First-principles data

We ran PBEsol on a Ga dopant on a Pb site ($\mathrm{Ga_{Pb}}$) (next to 4 Se and 2 Te) in Pb$_3$SnSe$_3$Te (Amm2) (1-in-12 replacement) and found that its substitution energy E$_{sub}$ is 0.70 eV.

We ran r2SCAN on a Pb dopant on a Bi site ($\mathrm{Pb_{Bi}}$) in Bi$_2$InS$_4$Cl (C2/m) (1-in-6 replacement) and found that its a-axis lattice constant is 12.55 Å, its unit-cell edge length b is 3.901 Å, its cell parameter along the c axis is 9.012 Å, its avg. dopant–NN distance (3 neighbors) is 2.770 Å and its atomic volume change ΔΩ/Ω$_0$ is 1.038 %.

We ran rev-vdW-DF2 on a Cs dopant on a Rb site ($\mathrm{Cs_{Rb}}$) in RbBaRhF$_6$ (F$\bar{4}$3m) (1-in-4 replacement) and found that its computed widest band gap in the vicinity of the Fermi level is 2.209 eV and its computed HOMO-LUMO energy gap ΔE$_{HL}$ is 2.209 eV.

We ran PBEsol on a neutral O vacancy ($\mathrm{V_{O}}$) (site 1 of 3) in CaRuBi$_2$O$_8$ (P2/m) (pure-element reservoirs, 24-atom supercell) and found that its formation energy E$_f$ is 0.51 eV.

When the Mg$_2$ZnN$_2$ (110) surface (I4/mmm) (slab thickness = 6.6 Å) is calculated with HSE03, the computed minimum vertical band gap is 1.813 eV.

We ran r2SCAN on Fe6NiPtN2 (Fm-3m) (remark: doubtful: two programs disagree under PBEsol) and found that its bulk modulus K is 213 GPa.

We ran r2SCAN on the K$_2$SCl$_4$Br$_2$ (101) surface (I4/m) (slab thickness = 5.7 Å) and found that its computed energy gap is 2.34 eV.

We ran r2SCAN on the Mg$_4$In$_3$Ga$_2$ (001) surface (C2/m) (slab thickness = 8.9 Å) (remark: doubtful) and found that its electronic DOS in a window of about ±0.2 eV centered on the Fermi energy is 0.494 states/eV per atom.

We ran WC on the Ca$_6$Mg$_2$N (111) surface (Fm$\bar{3}$m) (slab thickness = 5.9 Å) (remark: doubtful: it includes the strain energy of another functional's geometry) and found that its surface energy per unit area is 0.57 J/m^2.

When the Ru$_2$Rh$_2$Co$_3$ (11$\bar{2}$0) surface (R3m) (slab thickness = 6.5 Å) is calculated with PBEsol, the electronic DOS in a window of about ±0.2 eV centered on the Fermi energy is 1.284 states/eV per atom, the DOS spin polarization near E$_F$ is -23.40 % and the largest on-site spin moment is 1.968 μ_B.

When a nanosheet of NiBi$_2$F$_8$ (C2/m) (1-layer-thick film) is calculated with rVV10 (remark: not the ground state), the magnetization M is 0.18 Bohr magnetons per atom.

We ran r2SCAN on Mo substituting for Nb (next to 2 As and 4 P) in TaNbAsP (P1) (1 in 12) (remark: doubtful: it includes the strain energy of another functional's geometry) and found that its substitution energy E$_{sub}$ is 1.03 eV.

When a neutral Sn vacancy ($\mathrm{V_{Sn}}$) (site 3 of 3) in La$_4$PdSn$_3$ (Pmm2) (cell size N$_{atoms}$ = 32) is calculated with rev-vdW-DF2, the electronic DOS in a window of about ±0.4 eV centered on the Fermi energy is 0.944 states/eV per atom.

When a neutral Ti-on-Y antisite defect ($\mathrm{Ti_{Y}}$) (site 1 of 2) in Y$_3$TiGa$_{12}$ (P4/mmm) (pure-element reservoirs, 32-atom supercell) is calculated with LDA (remark: doubtful: it includes the strain energy of another functional's geometry), the formation energy E$_f$ is 1.47 eV.

When Ga$_7$P$_3$As$_4$ (R3m) is calculated with mBEEF, the computed widest band gap in the vicinity of the Fermi level is 1.302 eV and the computed HOMO-LUMO energy gap ΔE$_{HL}$ is 1.302 eV.

We ran PBEsol on a Cd dopant on a Pd site ($\mathrm{Cd_{Pd}}$) (next to 6 Au and 6 Pd) in Pd$_5$Au$_6$ (C2/m) (1-in-15 replacement) and found that its electronic DOS in a window of about ±0.4 eV centered on the Fermi energy is 0.684 states/eV per atom.

When the neutral Ti self-interstitial ($\mathrm{Ti_{i}}$) in Ti$_9$VSi$_6$ (P312) (pure-element reservoirs, 32-atom supercell) is calculated with HSE06 (remark: doubtful: it includes the strain energy of another functional's geometry), the formation energy E$_f$ is 2.99 eV.

We ran HISS+SOC on the PbVO$_3$Cl (001) surface (Pnma) (slab thickness = 7.1 Å) and found that its E$_{vac}$ − E$_{CBM}$ is 4.57 eV.

We ran rMS-RPBEl on MgZr$_3$Ti$_2$ (P4/mmm) (remark: doubtful: it includes the strain energy of another functional's geometry) and found that its ΔE$_f$ is 0.02 eV/atom.

We ran PBEsol on a neutral Se vacancy ($\mathrm{V_{Se}}$) (next to 1 Cd and 3 Hg) in Cd$_2$Hg$_2$SSe$_3$ (R3m) (pure-element reservoirs, 32-atom supercell) and found that its formation energy E$_f$ is 2.13 eV.

We ran r2SCAN+D3(BJ) on a neutral At vacancy in LaSAt (R-3m) (24-atom cell, from the pure elements) and found that its formation energy E$_f$ is 3.63 eV.

When GaAl4As4Sb (C2) is calculated with PBEsol, the m$_e$* is 0.12 mₑ.

We ran r2SCAN on a Lu dopant on a Ba site ($\mathrm{Lu_{Ba}}$) in BaLaSi$_2$ (P2$_1$/m) (1-in-8 replacement) and found that its a-axis lattice constant is 4.611 Å, its unit-cell edge length b is 6.758 Å, its cell parameter along the c axis is 7.704 Å, its avg. dopant–NN distance (6 neighbors) is 3.224 Å and its atomic volume change ΔΩ/Ω$_0$ is -2.108 %.

When MnCr$_2$WO$_8$ (Cmmm) is calculated with r2SCAN, the magnetization M is 0.75 Bohr magnetons per atom.

When the (110) surface of CaMgAuIn (C2/m) (4.1 Å film) is calculated with PBEsol, the surface energy per unit area is 0.90 J/m^2.

We ran HISS on Ta2V3Sn (P63/mmc) and found that its electronic DOS in a window of about ±0.4 eV centered on the Fermi energy is 0.814 states/eV per atom.

When a Rh dopant on a Cd site ($\mathrm{Rh_{Cd}}$) in wurtz-stannite Cu$_2$CdSiS$_4$ (1-in-4 replacement) is calculated with HSE06, the computed HOMO-LUMO energy gap ΔE$_{HL}$ is 0.927 eV, the total magnetization of the cell is 1 μ_B and the largest on-site spin moment is 0.704 μ_B.

When Sc$_2$Mn$_2$Fe$_3$CoC$_2$ (Fmmm) is calculated with HSE06, the electronic DOS in a window of about ±0.4 eV centered on the Fermi energy is 0.321 states/eV per atom, the DOS spin polarization near E$_F$ is -9.67 % and the largest on-site spin moment is 3.136 μ_B.

When the Ag$_4$Al (110) surface (I4/m) (slab thickness = 9.0 Å) is calculated with LDA, the surface energy per unit area is 1.61 J/m^2.

When the (001) surface of α-AgVO3 (C2/c) (10.6 Å film) is calculated with HISS, the computed minimum vertical band gap is 3.936 eV.

When Ca2Au2Mg3ZnGa2 (C2) is calculated with r2SCAN, the cell volume per atom is 20.8 Å3/atom.

When K$_4$AgAuBr$_{10}$ (P4mm) is calculated with r2SCAN (remark: doubtful), the m$_e$* is 0.23 mₑ.